Simulation summary

Formula	Space group	System	Functional	Remark	Electron work function [eV]
Bi1 Cu1 O1 Te1	P4/nmm, no. 129	(100)-oriented surface, thickness t = 6.0 Å	GGA-PBEsol	doubtful	3.6
MoTe2	-	Sb substituting for Te in a sheet, 12.5% Sb	revTPSS	doubtful	4.8
tantalum(IV) carbide (TaC)	-	(001) thin film, roughly 13 Å in thickness, outermost Ta sites occupied by Mo	LDA	-	4.7
YFeNiSi2	I-4m2	(100) surface, 7.7 Å film	GGA-PBEsol	doubtful	4.3